We ran r²SCAN on Ge6Os7Sc4 [Im-3m] and found that its reflectance at 450 nm is 49 %, its reflectance at 550 nm is 46 %, its reflectance at 633 nm is 49 % and its reflectance at 650 nm is 49 %.
We ran r2SCAN+rVV10 on Ba2Se6Y3 [C2/m] and found that its reflectance at 450 nm is 20 %, its reflectance at 550 nm is 15 %, its reflectance at 633 nm is 13 % and its reflectance at 650 nm is 13 %.
When Ga2Sb2Zr5 [Cmce] is calculated with r²SCAN, the reflectance at 450 nm is 41 %, the reflectance at 550 nm is 45 %, the reflectance at 633 nm is 46 % and the reflectance at 650 nm is 47 %.
When Cu2IrZr3 [Cmmm] is calculated with r²SCAN, the reflectance at 450 nm is 39 %, the reflectance at 550 nm is 55 %, the reflectance at 633 nm is 61 % and the reflectance at 650 nm is 63 %.
We ran r²SCAN on AgCu5 [Pmmm] and found that its reflectance at 450 nm is 57 %, its reflectance at 550 nm is 67 %, its reflectance at 633 nm is 73 % and its reflectance at 650 nm is 76 %.
We ran r²SCAN on tetragonal SiU3 and found that its reflectance at 450 nm is 60 %, its reflectance at 550 nm is 64 %, its reflectance at 633 nm is 66 % and its reflectance at 650 nm is 67 %.
We ran r²SCAN on LaNi4Si4 [I4/m] and found that its reflectance at 450 nm is 51 %, its reflectance at 550 nm is 52 %, its reflectance at 633 nm is 55 % and its reflectance at 650 nm is 55 %.
When Pt4Sn5 [P63/mmc] is calculated with r²SCAN, the reflectance at 450 nm is 57 %, the reflectance at 550 nm is 54 %, the reflectance at 633 nm is 53 % and the reflectance at 650 nm is 54 %.